Within r2SCAN+rVV10, Pt (100) [Fm-3m] grown on GdInO3 (10-10) [P63cm] is found to have a minimum atom–atom distance between film and substrate of 2.05 Å and an interface dipole of 1.69 eV. Within r2SCAN+rVV10, La2O3 (0001) [P-3m1] grown on Si (111) [Fd-3m], lattice match 2 is found to have a minimum atom–atom distance between film and substrate of 1.70 Å. Within r2SCAN+rVV10, Al (111) [Fm-3m] grown on Nb2Se9 (010) [P-1], lattice match 2 is found to have a minimum atom–atom distance between film and substrate of 2.44 Å and an interface dipole of -1.27 eV. PdTe (0001) [P63/mmc] grown on MoO2 (101) [P42/mnm] was studied in r2SCAN+rVV10, where its minimum atom–atom distance between film and substrate equals 2.63 Å. ZrS (001) [P4/nmm] grown on CdO (100) [Fm-3m] was studied in r2SCAN+rVV10, where its minimum atom–atom distance between film and substrate equals 1.90 Å and its interface dipole equals -0.454 eV. Within r2SCAN+rVV10, Pm-3m NdZn(110) on P-3m1 Mg3Nb6O11(11-20) is found to have a minimum atom–atom distance between film and substrate of 2.22 Å and an interface dipole of -0.0900 eV. Be (0001) [P63/mmc] grown on SnO (001) [P4/nmm] was studied in r2SCAN+rVV10, where its minimum atom–atom distance between film and substrate equals 2.50 Å and its interface dipole equals 1.60 eV. Within r2SCAN+rVV10, Im-3m V(100) on Pm-3m BaZrO3(100) is found to have a minimum atom–atom distance between film and substrate of 2.00 Å and an interface dipole of 1.00 eV. Zr5Si3 (10-10) [P63/mcm] grown on HgCdTe2 (100) [P-4m2] [zincblende (110)] was studied in r2SCAN+rVV10, where its minimum atom–atom distance between film and substrate equals 2.88 Å and its interface dipole equals -0.893 eV. Within r2SCAN+rVV10, Cu (111) [Fm-3m] grown on SnS (100) [Pnma] is found to have a minimum atom–atom distance between film and substrate of 2.55 Å and an interface dipole of 0.888 eV. Within r2SCAN+rVV10, Fd-3m C(111) on P21/m HfSe3(001) is found to have a minimum atom–atom distance between film and substrate of 1.99 Å. BaAu2P4 (001) [Fddd] grown on Si (100) [Fd-3m], lattice match 4 was studied in r2SCAN+rVV10, where its minimum atom–atom distance between film and substrate equals 2.26 Å. Within r2SCAN+rVV10, P6322 Ni3N(0001) on R-3m NaHoS2(0001) is found to have a minimum atom–atom distance between film and substrate of 2.50 Å and an interface dipole of 2.29 eV. Within r2SCAN+rVV10, Fm-3m Pt(111) on P21/c NdCuS2(001), fit 2 is found to have a minimum atom–atom distance between film and substrate of 2.22 Å and an interface dipole of 0.876 eV. Within r2SCAN+rVV10, Na (111) [Im-3m] grown on Na3P (10-10) [P63/mmc], lattice match 3 is found to have a minimum atom–atom distance between film and substrate of 2.85 Å and an interface dipole of 0.917 eV. Nb2AlC (0001) [P63/mmc] grown on CaSc2O4 (100) [Pnma] was studied in r2SCAN+rVV10, where its minimum atom–atom distance between film and substrate equals 2.08 Å and its interface dipole equals 2.40 eV. Within r2SCAN+rVV10, RuAl (110) [Pm-3m] grown on AlN (11-20) [P63mc], lattice match 2 is found to have a minimum atom–atom distance between film and substrate of 1.92 Å and an interface dipole of 0.550 eV. Within r2SCAN+rVV10, FePt (001) [P4/mmm] grown on GaAs (110) [F-43m] is found to have a minimum atom–atom distance between film and substrate of 2.40 Å and an interface dipole of -0.0125 eV. Fm-3m Au(100) on P213 FeSi(100) was studied in r2SCAN+rVV10, where its minimum atom–atom distance between film and substrate equals 2.37 Å and its interface dipole equals 0.449 eV. Within r2SCAN+rVV10, V8N (100) [P42/mnm] grown on CuGaTe2 (110) [I-42d] is found to have a minimum atom–atom distance between film and substrate of 2.31 Å and an interface dipole of 0.735 eV. Within r2SCAN+rVV10, PtSn2 (111) [Fm-3m] grown on CeO2 (111) [Fm-3m] is found to have a minimum atom–atom distance between film and substrate of 2.16 Å and an interface dipole of -0.207 eV. Within r2SCAN+rVV10, Ge3N4 (10-10) [P31c] grown on SiO2 (100) [P41212] is found to have a minimum atom–atom distance between film and substrate of 1.74 Å. MnPt (110) [P4/mmm] grown on NbSe2 (0001) [P63/mmc] was studied in r2SCAN+rVV10, where its minimum atom–atom distance between film and substrate equals 2.49 Å. Within r2SCAN+rVV10, P213 CoSi(111) on C2/m MnPS3(001) is found to have a minimum atom–atom distance between film and substrate of 2.17 Å. Fm-3m Ag(110) on Fddd Ag2SO4(011), fit 2 was studied in r2SCAN+rVV10, where its minimum atom–atom distance between film and substrate equals 2.40 Å and its interface dipole equals -1.20 eV. Within r2SCAN+rVV10, Fm-3m Co(110) on Fm-3m Rb2TeCl6(110), fit 4 is found to have a minimum atom–atom distance between film and substrate of 2.27 Å and an interface dipole of -0.917 eV. I4/mcm Zr2Si(101) on I-4 ZnGa2Se4(100) was studied in r2SCAN+rVV10, where its minimum atom–atom distance between film and substrate equals 2.41 Å and its interface dipole equals -1.91 eV. Within r2SCAN+rVV10, Pb (110) [Fm-3m] grown on Al5C3N (0001) [P63/mmc] is found to have a minimum atom–atom distance between film and substrate of 2.99 Å and an interface dipole of 0.390 eV. Within r2SCAN+rVV10, Ag (111) [Fm-3m] grown on TeO3 (01-12) [R-3c], lattice match 4 is found to have a minimum atom–atom distance between film and substrate of 2.13 Å and an interface dipole of -4.67 eV. TiAl (110) [P4/mmm] grown on RuSb2 (010) [Pnnm] was studied in r2SCAN+rVV10, where its minimum atom–atom distance between film and substrate equals 2.63 Å and its interface dipole equals -0.453 eV. Within r2SCAN+rVV10, Cmcm ScGe(111) on R-3m RbLuO2(10-11) is found to have a minimum atom–atom distance between film and substrate of 1.94 Å and an interface dipole of 4.29 eV. IrO2 (101) [P42/mnm] grown on MgF2 (101) [P42/mnm], lattice match 2 was studied in r2SCAN+rVV10, where its minimum atom–atom distance between film and substrate equals 2.03 Å and its interface dipole equals 0.174 eV.